compound, symmetry, case, method, vacuum work function [eV]
double perovskite Ca2FeOsO6, -, "(010) surface plane, 8.3 Å slab", r²SCAN, 4.92
MgCu3Zn2, -, "(10-10)-oriented film, t ≈ 11 Å, outermost Cu atoms replaced with Pt", r²SCAN, 4.48
MgIn2Ga2, P4/mbm, "(100) surface plane, 7.2 Å slab", WC, 3.84
Co2ZnSi, P4/mmm, "(110) surface plane, 11.4 Å slab", r2SCAN+rVV10, 4.99
Co2AgAl, P-6m2, "(11-20) surface, 8.0 Å film", r2SCAN+rVV10, 4.25
TiMoReS6, -, 2D form, optB88-vdW, 5.70
Zr4AuGaN2, P-6m2, "(11-20) surface plane, 6.5 Å slab", HSE, 3.03
Ca3Mg2Zn2, -, "(100)-oriented film, ~11 Å thick, indexed on the ordered crystal's axes, outermost Mg replaced by In", vdW-DF3-opt2, 3.68
Mg4PdAl, -, "(100)-oriented film, film thickness ~10 Å", MS-B86bl, 3.45
AgAl3, P4/nmm, "(100) surface plane, 10.1 Å slab", GGA-PBEsol, 4.23
ScPd2Sn, -, "(10-10)-oriented film, ≈12-Å-thick layer, indices in the ordered crystal's lattice basis", r²SCAN, 3.79
Pt4In, -, "(100)-oriented film, thickness ≈ 9 Å, indexed as {310} in the underlying cubic cell", HSE, 4.99
Sc6In2N, Fm-3m, "(111) surface plane, 10.3 Å slab", LDA, 4.03
Ti4GaC2S, P-6m2, "(11-20) surface, 6.2 Å film", HSE, 3.44
Fe5O8, C2/m, "(100) surface plane, 14.3 Å slab", r²SCAN, 4.40
HfZrAsP, P-3m1, "(11-20) surface plane, 3.7 Å slab", HSE, 4.62
LaNiGe2, Cmcm, "(001) surface, 6.3 Å film", HSE, 3.86
Sr2PdAg, -, "(110)-oriented film, t ≈ 13 Å, outermost Ag atoms replaced with Au", LDA, 1.94
TiTaC, P3m1, "(11-20) surface, 7.6 Å film", optB88-vdW, 3.09
CaLaRh4In2, P-6m2, "(11-20) surface plane, 4.5 Å slab", HSE, 3.35
CaCu2Si, P63/mmc, "(10-10) surface, 3.5 Å film", r²SCAN, 3.31
Sc4AgCu, P4/mmm, "(110) surface, 6.9 Å film", GGA-PBEsol, 3.20
FeNi5, Cmmm, "(010) surface plane, 20.8 Å slab", GGA-PBEsol, 4.89
ZrTa2WC4, I-4m2, "(100) surface plane, 6.7 Å slab", HSE, 3.24